Simulation summary

- CaHBr(001) (P4/nmm) on top of CuGaSe₂(110) (I4̄2d): r2SCAN+rVV10 with HSE06 band edges valence band offset (CaHBr relative to CuGaSe₂) -1.86 eV, conduction band offset (CaHBr relative to CuGaSe₂) 1.93 eV
- Ga₂O₃(100) (C2/m) deposited on Ba₃TiS₅(001) (I4/mcm): r2SCAN+rVV10 work of separation 0.728 J/m^2, shortest distance across the interface 2.26 Å, interface dipole Δ 1.07 eV
- Fm-3m NdTe(100) on Fm-3m ZrN(100): r2SCAN+rVV10 work of separation 1.26 J/m^2, shortest distance across the interface 2.69 Å, ΔΦ (NdTe relative to ZrN) 0.835 eV
- SrTiO₃(100) (Pm3̄m) on top of SrTiN₂(001) (P4/nmm): r2SCAN+rVV10 with HSE06 band edges valence band offset (SrTiO₃ relative to SrTiN₂) -1.24 eV, conduction band offset (SrTiO₃ relative to SrTiN₂) 0.182 eV
- Fd-3m MgCu2(100) on P4/nmm TaMoN(001): r2SCAN+rVV10 work of separation 1.79 J/m^2, shortest distance across the interface 2.02 Å, ΔΦ (MgCu₂ relative to TaMoN) 1.63 eV
- Zr(0001) (P6₃/mmc) deposited on Ba₂ZnO₃(010) (C2/c): r2SCAN+rVV10 shortest distance across the interface 2.02 Å, interface dipole Δ 3.62 eV
- HfSe₂ monolayer/HfN(100) interface: r2SCAN+rVV10 with HSE06 band edges (remark: this method failed a lab check: a barrier's change between two contacts, against spectra) electron barrier height 0.129 eV, hole barrier height 1.01 eV
- B₆P(011̄2) (R3̄m) on top of BiVO₄(001) (Pbcn): r2SCAN+rVV10 with HSE06 band edges valence band offset (B₆P relative to BiVO₄) 1.74 eV, conduction band offset (B₆P relative to BiVO₄) 1.40 eV